Calculated properties

| crystal | symmetry | case | functional | remark | result |
|---|---|---|---|---|---|
| beta-trisilicon tetranitride | P6_3/m | hydrogen–oxygen complex (H_i–O_i), charge 0, spin 1/2, about C1 symmetry, nucleus: Si with 4 N at 1.73 to 1.74 Å, 2.96 Å from the atom with the most spin | r²SCAN on HSE06 geometries | this charge is never the stable one | atomic spin population (Voronoi partitioning) -0.001 electrons |
| c-elemental silicon | - | interstitial iridium (Ir_i), charge 0, spin 1/2, about Cs symmetry, nucleus: Si with 4 Si at 2.35 to 2.37 Å, 3.8 Å from the atom with the most spin, mean of 2 alike | r²SCAN on HSE06 geometries | - | atomic spin population (Voronoi partitioning) 0.017 electrons |
| 4H-carborundum | P6_3mc | fluorine–vacancy complex (F_C–V_Si), 4H polytype, charge -2, spin 1/2, on the hexagonal site of Si and the quasi-cubic site of C, about C1 symmetry, nucleus: F with 1 Si at 1.63 Å, part of the defect, 2.75 Å from the atom with the most spin | DFT-HSE06 | - | atomic spin population (Voronoi partitioning) 0.013 electrons; p-projected spin magnetization within the atom's PAW sphere 0.005 electrons |
| α-quartz silicon(IV) oxide | - | carbon–copper complex (C_Si–Cu_i), charge +2, spin 1/2, about C1 symmetry, nucleus: Cu with 3 O at 1.80 to 2.14 Å and 1 Si at 2.61 Å, part of the defect and with the most spin | PBEsol on HSE06 geometries | - | atomic spin population (Voronoi partitioning) 0.587 electrons |
| monoclinic hafnium(IV) oxide | - | substitutional manganese on the hafnium site (Mn_Hf), charge -1, spin 2, about C1 symmetry, nucleus: Hf with 7 O at 2.04 to 2.25 Å, 3.1 Å from the atom with the most spin | DFT-HSE06 | - | atomic spin population (Voronoi partitioning) 0.003 electrons; atomic d spin population ρd (PAW sphere) 0.002 electrons |
| zinc-blende Si0.5Ge0.5 | - | interstitial carbon (C_i), an ordered alloy, charge +1, spin 1/2, about C2v symmetry, nucleus: Si with 1 C at 1.84 Å and 3 Ge at 2.38 to 2.52 Å, 1.84 Å from the atom with the most spin, mean of 2 alike | DD-PBE0 on HSE06 geometries | sensitive to the k-mesh | atomic spin population (Voronoi partitioning) 0.016 electrons |
| ordered Hf0.5Zr0.5O2 | Pc | vacancy–vacancy complex (V_Hf–V_O), polar orthorhombic phase, Hf and Zr in alternate (001) planes, charge -3, spin 1/2, on the O site with 2 Hf and 1 Zr at a mean 2.11 Å, about C1 symmetry, nucleus: Hf with 7 O at 2.04 to 2.24 Å, 3.4 Å from the atom with the most spin | DFT-HSE06 | - | atomic spin population (Voronoi partitioning) 0.004 electrons; atomic d spin population ρd (PAW sphere) 0.004 electrons |
| indium gallium zinc oxide | P2/m | substitutional selenium on the oxygen site (Se_O), Ga and Zn ordered in rows, charge +3, spin 1/2, on the O site with 1 Ga and 3 In at a mean 2.15 Å, about C1 symmetry, nucleus: Ga with 4 O at 1.81 to 1.93 Å and 1 Se at 2.63 Å, 2.63 Å from the atom with the most spin | PBEsol on HSE06 geometries | this charge is never the stable one | atomic spin population (Voronoi partitioning) 0.017 electrons |